DFT results

Calculations on Cr$_3$WMo$_2$N$_6$ [Cm] (-2% uniaxial strain along [010]) with GGA-PBEsol yield an average volume per atom of 8.9 A^3/atom.
With GGA-PBEsol, we obtain for ordered HgSe$_{0.4}$Te$_{0.6}$ [R3m] (+3% biaxial strain in the (001) plane) an average volume per atom of 34.3 A^3/atom.